First-principles data

According to r2SCAN+rVV10, GeSe (space group R-3m) (+2.4% shear strain between [1-100] and [11-20]) has an energy relative to the unstrained cell of 1.888 meV/atom and a shear stress of 1.054 GPa. At the PET-MAD-S 1.6+D3(BJ) (machine-learned potential) level, CdI2-type NiO2 (-0.75% uniaxial strain along [1-100]) shows an energy relative to the unstrained cell of 0.523 meV/atom and a uniaxial stress, positive in tension of -2.331 GPa. At the GFN1-xTB (tight binding) level, ordered Si0.5Sn0.5 (space group P63mc) (-1.5% biaxial strain in the (0001) plane, other dimensions held) shows an energy relative to the unstrained cell of 5.235 meV/atom and a mean in-plane stress, positive in tension of -1.999 GPa. According to DFT-PBEsol, HgSc2Se2Te2 (space group C2) (+3% biaxial strain in the (001) plane, other dimensions held) has an energy relative to the unstrained cell of 8.655 meV/atom and a mean in-plane stress, positive in tension of 1.351 GPa. According to DFT (LDA), ordered In0.5Ga0.5Te (space group P3m1) (+2.4% biaxial strain in the (0001) plane) has an energy relative to the unstrained cell of 7.443 meV/atom and a mean in-plane stress, positive in tension of 1.597 GPa. According to DFT (LDA), KIrS2 (space group R3m) (-1.5% uniaxial strain along [0001]) has an energy relative to the unstrained cell of 1.218 meV/atom and a uniaxial stress, positive in tension of -1.384 GPa. According to DFT (r2SCAN), CaMgPH (space group R-3m) (+2% biaxial strain in the (11-20) plane, other dimensions held) has an energy relative to the unstrained cell of 5.602 meV/atom and a mean in-plane stress, positive in tension of 2.320 GPa. At the DFT (r2SCAN) level, L12-ordered Au3Cu (+1.2% shear strain between [110] and [001]) shows an energy relative to the unstrained cell of 0.174 meV/atom and a shear stress of 0.341 GPa. According to DFT (LDA), ordered Mg0.25Cd0.25Zn0.5S (space group R3m) (-2.4% uniaxial strain along [11-20]) has an energy relative to the unstrained cell of 2.546 meV/atom and a uniaxial stress, positive in tension of -1.652 GPa. At the DFT (LDA) level, SrCu2O2 (space group I41/amd) (-1.6% uniaxial strain along [110]) shows an energy relative to the unstrained cell of 0.737 meV/atom and a uniaxial stress, positive in tension of -1.073 GPa. According to rMS-RPBEl, PbSiO3 (space group Pm-3m) (-1.5% biaxial strain in the (001) plane) has an energy relative to the unstrained cell of 3.922 meV/atom and a mean in-plane stress, positive in tension of -3.881 GPa. According to MEAM (force field), Pt2Mo-type VNi2 (space group Immm) (+3% uniaxial strain along [001], other dimensions held) (remark: doubtful: it relaxed to a cell whose proportions differ from the given one's by over 8%) has an energy relative to the unstrained cell of 12.04 meV/atom and a uniaxial stress, positive in tension of 10.13 GPa.